## Ga5AlN3As3 in P31m
GAM results
remark: doubtful: it includes the strain energy of another functional's geometry
formation energy from the elements: 0.12 eV/atom

## Sr2Bi2O2Te3 in C2/m
hybrid DFT (HSE06) results
remark: doubtful: it includes the strain energy of another functional's geometry
formation energy from the elements: -1.42 eV/atom

## Ru-Cu-Al compound Ru2Cu3Al5 in C2/m, monoclinic
r²SCAN+SOC results
remark: doubtful: it includes the strain energy of another functional's geometry
formation energy from the elements: -0.42 eV/atom

## Y4Zr3O12 in P-1
DFT (r2SCAN) results
formation energy from the elements: -3.91 eV/atom

## Ba-La compound BaLa3 in P4/mmm, tetragonal
DFT (PBEsol) results
formation energy from the elements: 0.07 eV/atom

## rubidium sodium magnesium oxide (RbNaMgO2) in C2/c, monoclinic
hybrid DFT (HSE06) results
formation energy from the elements: -1.75 eV/atom

## Ti4Ga2Sn3Ge3 in Cm
DFT (r2SCAN) results
formation energy from the elements: -0.30 eV/atom

## palladium indium antimonide (Pd7InSb2) in I4/mmm, tetragonal
DFT (r2SCAN) results
formation energy from the elements: -0.47 eV/atom